Calculations on a H interstitial next to substitutional Y on the Al site in alpha-Al₂O₃ in R3̄c (defect charge -1, C3 point symmetry) with HSE06 at r²SCAN's lattice yield a bond length H-Al (at the defect) of 1.597 Å. With scalar-relativistic r²SCAN, we obtain for an isolated Mn⁰–Hg⁰ atom pair (unrestricted formalism, lowest electronic state obtained) an expectation value of S² (0.7 Å apart) of 3.76, an expectation value of S² (0.8 Å apart) of 3.76, an expectation value of S² (0.9 Å apart) of 3.76, an expectation value of S² (1 Å apart) of 3.76, an expectation value of S² (1.1 Å apart) of 3.76 and an expectation value of S² (1.2 Å apart) of 3.76. Calculations on an O atom (bonded to 1 In, 1 Ga and 2 Zn at 1.85 to 2.51 Å) in reduced-density amorphous InGaZnO₄ (ρ = 5.24 g cm⁻³) (non-defective cell, melt-quench realization 6) with r²SCAN with semicore states (remark: such values missed their lab check; a learned potential made the glass) yield a quadrupole coupling C_Q of ¹⁷O of 1.51 MHz. Calculations on a suspended (100)-oriented film, 1.79 nm in thickness, of Cu in Fm3̄m (10 ML thick) with PBEsol on rescaled r²SCAN geometries (remark: this method missed its lab check on elements' work functions) yield a work function of 4.64 eV. Calculations on F hopping between interstitial positions in wurtzite BeO (path: the lowest for long-range travel within one plane, charge -1) with PBEsol (remark: not checked against measurements) yield a migration barrier of 0.51 eV. With r²SCAN+rVV10, we obtain for TaCl₅ on the bare (010) surface of orthorhombic NiSi (Pnma, b the shortest lattice parameter) (coverage 0.89 per nm², reacted: split into TaCl3 (on Ni and Si) and 2 × Cl (on Si), 2 Ta-Cl bonds opened) (remark: not checked against measurements; the thin slab distorts; the surface is metastable, as it has a lower form; other products may be lower) a reactive adsorption energy from the gas (negative if exothermic) of -3.23 eV. Calculations on a vanadium substituent on the Mo sublattice of unsupported monolayer 2H-MoSe₂ with dielectric-dependent range-separated hybrid r²SCAN (remark: such values missed their lab check) yield a transition level above valence band (+1/0) of 0.15 eV, a transition level below conduction band (+1/0) of 2.28 eV, a transition level relative to the vacuum level (+1/0) of -5.83 eV, a transition level above valence band (0/-1) of 0.91 eV, a transition level below conduction band (0/-1) of 1.52 eV and a transition level relative to the vacuum level (0/-1) of -5.07 eV. Calculations on N on O's site in amorphous In-Ga-Zn oxide (In:Ga:Zn = 5:1:6) (at an O site originally bonded to Zn at 1.94 Å, Zn at 1.97 Å, Zn at 2.03 Å, In at 2.10 Å) with HSE06 (remark: a learned potential made the glass; not checked against measurements, and a related check on crystals missed; one site in one model) yield a reaction energy of filling the O vacancy (negative if favourable) (from ½N2, charge 0 when empty and -1 when filled, Fermi level at the conduction band minimum) of 1.17 eV and a reaction energy of filling the O vacancy (negative if favourable) (from ½N2, charge +2 when empty and -1 when filled, Fermi level at the conduction band minimum) of 1.82 eV. Calculations on the reaction in water in which HO₂⁻ oxidizes the Ge-H bond of Ge(SiH₃)F₂-H (a molecular model of SiGe) (extra explicit H2O: 3, etchant: 1 mol/L, reaction type: multistep oxidation) with PBE0-D3(BJ)/SMD//B3LYP-D4 (remark: this method missed its lab check; ωB97M-V's barriers for Ge and SiGe are far above those from measured etch rates) yield a Gibbs energy barrier at 25 °C (largest rise from the reactants or any minimum reached first, even off the path) of 103.8 kJ/mol and a log10 of the Eyring rate per bond in s⁻¹ (25 °C, 1 mol/L of etchant) of -5.4. Calculations on a C atom (in CH3; bonded to 3 H, and to 3 Co of the surface) of reacted SiMe3Cl (split into C2H6Si (on Co), CH3 (on Co) and Cl (on Co)) on adsorbate-free Co(0001) (at a coverage of 1.19/nm²) with r²SCAN on r²SCAN+rVV10 geometries (remark: other products may be lower) yield a Bader charge of C (ground state) of -0.48 e, a Bader charge of C (with the core hole, counting its charge) of -1.24 e and an adsorbate's gain of Bader electrons with the core hole (which overstates the charge transfer) of 0.68. With r²SCAN, we obtain for Mg substituting for Ga at the Ga-core 60° perfect dislocation in GaAs in F4̄3m (Burgers vector 1/2⟨110⟩, line along ⟨110⟩, glide plane (111), core structure: glide set, with a 5/7 ring and a single period, one defect per 16.0 Å of line) a distance from Mg to its nearest atom (at the core, charge -1) of 2.57 Å, a Löwdin charge of Mg (at the core, charge -1) of 1.42 e, a distance of its best site from the core's centre (charge -1) of 3.5 Å and an excess Voronoi volume of its best site in the clean core (charge -1) of 10.3 %. Calculations on V_S near the a-SiO₂/1L-MoS₂ interface (1.5 Å into the monolayer MoS2 from interface 1, total charge 0, reaction: the S vacancy + H2 → 2 H on its cations) with r²SCAN+rVV10 + transition-state theory with a kT/h prefactor (remark: one path at one site in one model; a lower spin state wasn't relaxed; not checked against measurements) yield a log10 of the zero-point-corrected forward rate per second (at 125 °C) of 2.5, a log10 of the zero-point-corrected forward rate per second (at 400 °C) of 7.0, a log10 of the zero-point-corrected reverse rate per second (at 125 °C) of 1.2 and a log10 of the zero-point-corrected reverse rate per second (at 400 °C) of 6.2. With HSE06, we obtain for C54 TiGe₂ (r2SCAN-relaxed structure, a < b < c) a mean Fermi velocity of 8.84 ×10⁵ m/s. Calculations on SiCl₂ adsorbate on the silicon-terminated (112) face of tetragonal-phase MoSi₂ with detailed balance with unit sticking on optB88-vdW//rev-vdW-DF2 (remark: the same calculation in rev-vdW-DF2 missed its lab check on binding energies) yield a log10 of the desorption rate constant in s⁻¹ (200 °C) of -4.4, a log10 of the desorption rate constant in s⁻¹ (300 °C) of -0.7 and a log10 of the desorption rate constant in s⁻¹ (400 °C) of 1.9. With binary-encounter-Bethe (BEB) theory on Hartree-Fock orbitals with an ωB97M-V threshold, we obtain for gaseous WMe3 (name: trimethyltungsten) (remark: not checked against measurements; Hartree-Fock's electronic state may differ from DFT's) a total electron-impact ionization cross section at 8 eV of 0.119 Å², a total electron-impact ionization cross section at 10 eV of 0.498 Å², a total electron-impact ionization cross section at 12 eV of 1.22 Å², a total electron-impact ionization cross section at 15 eV of 2.87 Å², a total electron-impact ionization cross section at 20 eV of 6.54 Å² and a total electron-impact ionization cross section at 30 eV of 11.2 Å². With ωB97M-V//ωB97X-D3(BJ), we obtain for the gas-phase dipolar dissociation e⁻ + InCl₃(NH₃) → InCl₃⁻ + NH₃⁺ + e⁻ (remark: not checked against measurements) a thermochemical threshold energy at 0 K of 8.93 eV. Calculations on substitutional Ta on the B site in cubic BP (charge state 0, 2 unpaired spins) with PBEsol (partly with r²SCAN force constants) + T-matrix and Boltzmann transport (remark: the same calculation in r2SCAN missed its lab check; leaves out scattering by the defect's spin or reorientation; from a small supercell, whose images affect the defect strongly) yield a threshold defect concentration (lowering the lattice thermal conductivity at 300 K by 10%) of 1.2e+18 cm⁻³ and a threshold defect concentration (lowering the lattice thermal conductivity at 300 K by 50%) of 1.7e+19 cm⁻³. Calculations on a free-standing ZrO₂ slab (parent phase: polar orthorhombic Pca21, orientation: (100), cation layers: 4) (polar axis ∥ c, adsorbate-free) with r²SCAN+rVV10 (remark: not checked against measurements; it may have no barrier to the lower form; only metastable) yield a mean cation Bader charge in cation layer 1 (counted from the face with the higher vacuum level) of 2.58 e, a mean cation Bader charge in cation layer 2 (counted from the face with the higher vacuum level) of 2.67 e, a mean cation Bader charge in cation layer 3 (counted from the face with the higher vacuum level) of 2.68 e and a mean cation Bader charge in cation layer 4 (counted from the face with the higher vacuum level) of 2.60 e. With transition-state theory on PBEsol, we obtain for a single Cu adatom on one layer of pseudomorphic Co on Ru(0001) (remark: not checked against measurements; the added element's arrangement is assumed; only a scale, as the barrier is under 3 kT) a rate per path of hopping in the easiest direction (100 °C) of 1.1e+11 s⁻¹, a rate per path of hopping in the easiest direction (250 °C) of 2.7e+11 s⁻¹ and a rate per path of hopping in the easiest direction (400 °C) of 4.3e+11 s⁻¹. Calculations on interstitial Ag in 4H-SiC in P63mc with HSE06 (remark: a lower state may be missing; this method missed its lab check on levels) yield an emission width at 300 K (electron capture at charge +2) of 0.46 eV. Calculations on aqueous [Cu(C2H3N3)(H2O)2]⁺ (distorted T-shaped, singlet, ligand bound by 1 ring N, protonated at ring N; ligand, in any protonation state: 1,2,4-triazole) with ωB97M-V/SMD//B3LYP-D4 with no outer waters yield an intrinsic atomic orbital charge on Cu of 0.73 e, an intrinsic atomic orbital charge on the 1,2,4-triazole ligand of 0.14 e, a mean intrinsic atomic orbital charge per water ligand of 0.07 e and an intrinsic atomic orbital charge on the most positive H of 0.441 e. Calculations on an O vacancy in a stack of amorphous HfO2 and amorphous SiO2 between TiN(001) electrodes with 1.7 more O per nm² (6.5 Å from the electrode's outer plane at interface 1 (with the amorphous HfO2), in the amorphous HfO2, at a site bonded to 3 Hf, 8.6×10¹³ per cm²) with LAK (remark: one site in one model) yield a charge state at the electrode's Fermi level of 0.00 e and a number of Bader electrons that the electrode gains from the defect of -0.04. Calculations on gaseous MnCl2⁻ (quintet, anion of: manganese dichloride) with ωB97X-D3(BJ) yield a Mn-Cl distance (center to ligand) of 2.232 Å and a Cl-Mn-Cl angle of 180 degrees. With ωB97M-V/SMD//B3LYP-D4 with no outer waters, we obtain for the reaction of [WO₄]²⁻ with H₄SiO₄ in water to give [WO₃(H₂SiO₄)]²⁻ and H₂O (ligand, in any protonation state: silicate) (remark: not checked against measurements, and ωB97M-V/SMD's mean absolute error on binding constants is 8.1 log units) a log10 of the equilibrium constant at 25 °C of -3.6 and a standard Gibbs energy of reaction at 25 °C of 20.6 kJ/mol.